Simulation summary

Calculations on a Zn atom (bonded to 4 O; 3.31 Å from the defect) at interstitial H (charge -1; as H on metal; nearest metals Ga at 1.6 Å, In at 2.1 Å, Zn at 2.6 Å, Zn at 3.2 Å and Zn at 3.3 Å) in melt-quenched amorphous InGaZnO4 (quench rate 3 K/ps) with HSE06 on r2SCAN geometries (remark: such values missed their lab check; a learned potential made the glass; usually not the lowest form at this charge; includes a lasting rearrangement of the glass) yield a ⁶⁷Zn quadrupole coupling constant (C_Q) of -13.7 MHz.